DFT results

Crystal	Space group	System	Functional	Remark	Smallest-magnitude principal value of the ¹³C hyperfine tensor [MHz]	A(¹³C) principal value (second largest in magnitude) [MHz]	¹³C hyperfine tensor eigenvalue with the largest absolute value [MHz]	Core spin-polarisation contribution to the ¹³C Fermi contact term [MHz]
4H-SiC	P63mc, #186	complex of Be at the Si position and vanadium at the Si position, 4H polytype, charge 0, spin 1/2, on the hexagonal site of Si and the quasi-cubic site of Si, about C1 symmetry, nucleus: C with 4 Si at 1.89 to 1.90 Å, 2.97 Å from the atom with the most spin	hybrid DFT (HSE06)	-	4.85	5.02	26.5	-7.92
diamond (C)	-	Mg-vacancy complex, charge +1, spin 3/2, about C2h symmetry, nucleus: C with 4 C at 1.49 to 1.55 Å, 1.49 Å from the atom with the most spin, mean of 2 alike	hybrid DFT (HSE06)	a state with opposed spins is lower; the ground state is unsure	-4.91	-6.30	-6.84	0.55